First-principles data

[PBE+U] PbCr4O9 (P2/c, monoclinic): V/N = 10.9 Å³/atom
[GFN1-xTB (tight binding)] CuAu-ordered Ga2PAs, +1.6% biaxial strain parallel to (001): V/N = 23.5 Å³/atom